Calculations on NiCo(001) [Pmmn] (d_slab = 4.3 Å) with GGA-PBEsol yield a theoretical E_gap of 0.00 eV.